Within r²SCAN+rVV10 with HSE06 band edges, a vacant P site in AgIn3P2Se2 (P-4m2) (under the most favorable growth conditions for the defect) (remark: further charges may be stable) is found to have a formation energy with the Fermi level at midgap of 2.40 eV.
Within r²SCAN with HSE06 band edges, Se vacancy in RuMo2Se4 (P-1) (site 2i at 0.28 0.79 0.78, in the growth that favours it most) is found to have a formation energy with the Fermi level at midgap of 1.69 eV.
Within r²SCAN with HSE06 band edges, a vacant S site in CuIn2PS2 (I-4m2) (under the most favorable growth conditions for the defect) (remark: further charges may be stable) is found to have a formation energy with the Fermi level at midgap of 1.91 eV.
Li on Be's site in CdBeTe2 (I-42d) (in the growth that favours it most) was studied in r²SCAN+rVV10 with HSE06 band edges, where its formation energy with the Fermi level at midgap equals -0.18 eV.
Within r²SCAN+rVV10 with HSE06 band edges, Pm substituting for Ca in CaLaAgTe3 (P2_1/m) (under the most favorable growth conditions for the defect) is found to have a formation energy with the Fermi level at midgap of -0.06 eV.
Within r²SCAN+rVV10 with HSE06 band edges, an Ag antisite on the Cd site in AgCdInSe3 (Cm) (under the most favorable growth conditions for the defect) is found to have a formation energy with the Fermi level at midgap of 0.36 eV.
Within r²SCAN+rVV10 with HSE06 band edges, interstitial Ge in Y4GeTe4 (C2/m) (under the most favorable growth conditions for the defect) (remark: further charges may be stable) is found to have a formation energy with the Fermi level at midgap of 1.00 eV.
A vacant Y site in alpha-yttrium sulfofluoride (under the most favorable growth conditions for the defect) was studied in r²SCAN with HSE06 band edges (remark: further charges may be stable), where its formation energy with the Fermi level at midgap equals 2.80 eV.
Within r²SCAN with HSE06 band edges, Zn substituting for Cu in Na2Cu4S3 (C2/m) (4i site, fractional coordinates 0.09, 0, 0.01, growth regime where this defect forms most readily) (remark: further charges may be stable) is found to have a formation energy with the Fermi level at midgap of 1.16 eV.
Al substituting for Mg in MgCd2Se2S (Cmc2_1) (under the most favorable growth conditions for the defect) was studied in r²SCAN+rVV10 with HSE06 band edges, where its formation energy with the Fermi level at midgap equals -0.69 eV.
Mg substituting for Sb in orthorhombic diantimony trisulfide (4c site (0.35, 0.25, 0.97), most favorable growth conditions for this defect) was studied in r²SCAN+rVV10 with HSE06 band edges (remark: further charges may be stable), where its formation energy with the Fermi level at midgap equals 0.39 eV.
A H interstitial in monoclinic Bi2Te2O5(TeO3)2 (under the most favorable growth conditions for the defect) was studied in r²SCAN with HSE06 band edges (remark: further charges may be stable), where its formation energy with the Fermi level at midgap equals 0.54 eV.
Within r²SCAN+rVV10 with HSE06 band edges, a vacant Te site in AgMg2GaTe4 (I-42m) (under the most favorable growth conditions for the defect) is found to have a formation energy with the Fermi level at midgap of 2.57 eV.
A vacant In site in In4As3P (Pmm2) (under growth conditions most conducive to the defect, on the 1a site at (0, 0, 0)) was studied in r²SCAN+rVV10 with HSE06 band edges (remark: further charges may be stable), where its formation energy with the Fermi level at midgap equals 2.64 eV.
Nb on Hf's site in perovskite SrHfS3 (Pnma) (in the growth that favours it most) was studied in r²SCAN with HSE06 band edges (remark: further charges may be stable), where its formation energy with the Fermi level at midgap equals 0.60 eV.
Interstitial H in PKU-5 (Al4B6O15) (in the growth that favours it most) was studied in r²SCAN with HSE06 band edges, where its formation energy with the Fermi level at midgap equals 1.86 eV.